Simulation summary

compound; symmetry; case; method; formation energy in the 0 charge state with the Fermi level at the valence band maximum [eV]
MgBeSe2; I-42d; Mg on Be's site, in the growth that favours it most; r2SCAN with HSE06 band edges; 0.18